At the transition-state theory on ωB97M-V//r2SCAN+rVV10 level, the reaction APTES → C9H22NO3Si* + H* (by N-H scission, opening one of the surface's Si-O bonds; APTES = (3-aminopropyl)triethoxysilane) on amorphous SiO2 with 4.1 OH per nm² (1.45 nm² cell, gas at 10 Pa) (remark: r2SCAN+rVV10 missed its lab check on sticking probabilities; a lower path may exist; one patch of a glass that a learned potential made; the product can fall back, so it assumes a further step that takes 1 s; the slab has a lower form; with estimated vibrations) shows a common logarithm of the net per-site reaction rate in s⁻¹ at 150 °C, competition from other reactions ignored of -4.2, a common logarithm of the net per-site reaction rate in s⁻¹ at 250 °C, competition from other reactions ignored of -4.8, a common logarithm of the net per-site reaction rate in s⁻¹ at 350 °C, competition from other reactions ignored of -6.9 and a common logarithm of the net per-site reaction rate in s⁻¹ at 450 °C, competition from other reactions ignored of -8.4.
According to one-shot HSE06 on r2SCAN+rVV10 orbitals and geometries, a free-standing (0001) film of 4 cation layers cut from layered hexagonal (P63/mmc) GaN (indexed on a 3.3 × 3.3 × 4.7 Å cell, bare) (remark: this method missed its lab check; the k-mesh can miss a band edge) has an ionisation energy from the bulk band edge (face with the higher vacuum level) of 5.49 eV and an E_vac − E_VBM(bulk) on the side with the lower vacuum level of 5.46 eV.
According to HSE06 on r2SCAN geometries, P-4m2 Si3Ge doped with 1.5×10²¹ cm⁻³ Ga (12.5% of the Ge sites) (ordered-alloy model without spin-orbit coupling, periodic arrangement of neutral dopant atoms, undoped bulk r2SCAN cell dimensions) (remark: this method missed its lab check) has a hole optical mass from rigid-band filling of the pure host to the same carrier concentration of 0.375 m_0 and an unscreened plasma energy of the undoped host in the rigid-band approximation at the same hole concentration of 2.36 eV.
At the BEEF-vdW on rev-vdW-DF2 geometries level, an ordered monolayer of the amine C8H19N (R-NH2 → RNH2*, R = octyl) on bare Cu(111) surface (areal density 5.21 nm⁻², 2-molecule supercell) (remark: not checked against measurements; not every molecule is bonded to the surface) shows a SAM formation energy per molecule vs the unfunctionalized surface and gas-phase precursor (negative if exothermic) of -0.83 eV.
At the r²SCAN level, interstitial O in Mo3Si (Pm-3n) (most stable site, O next to 1 Si and 3 Mo) shows a shortest O-Si interatomic distance of 1.67 Å, a shortest O-Mo interatomic distance of 2.01 Å and a distance between the O atom and the closest Si site of the perfect lattice of 1.30 Å.
According to optB88-vdW//rev-vdW-DF2, dissociation of adsorbed CH3CH2CH2C into CH3CH2CHC* and H* on Si-terminated NbSi2(10-12) (remark: the same calculation in rev-vdW-DF2 missed its lab check) has an activation energy (E_a) relative to the adsorbed reactant state of 0.86 eV.
At the B2GP-PLYP-D3(BJ)//ωB97X-D3(BJ) level, the gas-phase dissociation SiF3(hfac) → SiF2(hfac) + F (hfac: hexafluoroacetylacetonato) (remark: not checked against measurements) shows a ΔE_diss(0 K) of 4.50 eV.
According to ωB97M-V//ωB97X-D3(BJ), the gas-phase dissociative ionization e⁻ + GeCl3(OEt) → GeCl2(OEt) + Cl⁺ + 2 e⁻ (remark: not checked against measurements) has a thermochemical threshold E_th(0 K) of 16.86 eV.
At the ωB97M-V//r2SCAN+rVV10 level, the reaction Hf(PEt3)* + PEt3(g) → Hf(PEt3)2* at a top Hf atom (originally bonded to 4 O and 3 Cl) on HfO2(-111) (monoclinic, chlorinated surface, 9.2 Cl/nm²) (1.31 nm² surface cell) (remark: not checked against measurements; a state may be metastable; crowded by its periodic images; includes the strain of a crowded layer; may include a rearrangement of the surface) shows a reaction energy for uptake of the ligand of -1.28 eV.
According to r2SCAN+rVV10, one triplet O2 molecule in P-doped amorphous SiO2 (PSG) with eight Si atoms for every P atom (simulation cell Si32P4O74) (at the bottleneck of a single glass model, ring made of 9 Si, 1 P and 10 O, centered 1.44 Å from the nearest atom of the undeformed glass, closest gas–glass pair O–O at 2.55 Å) (remark: not checked against measurements; the glass is a bond-switching model; the search can miss sites where the gas takes an electron or reacts) has a permeation barrier (highest point on the lowest-barrier path through the glass, relative to the free gas) of 0.71 eV, a diffusion activation energy E_D (maximum along the most favourable pathway through the glass, measured from the most stable site) of 1.06 eV and a zero-point contribution to the permeation barrier of 0.05 eV.
At the ωB97M(2) with measured sublimation enthalpies and rev-vdW-DF2's formation energy of the solid level, the reaction Pt(acac)2(g) + SiH3CH3(g) → PtSi(s) + 2 CH3C(O)CHCCH2(g) + HCHO(g) + 2 H2(g) + H2O(g) (acac: acetylacetonate) (remark: the same calculation in ωB97M-V missed its lab check) shows a reaction enthalpy at 298 K of 2.52 eV.
At the ωB97M-V//ωB97X-D3(BJ) level, gaseous c-C4H6F2 (name: 1,1-difluorocyclobutane) shows a C(2p) character of the hole left by vertical ionisation of 59 %, a F(2p) character of the hole left by vertical ionisation of 26 %, a H(1s) character of the hole left by vertical ionisation of 10 % and a root-mean-square (RMS) radius of the orbital from which the electron is removed in vertical ionization of 1.6 Å.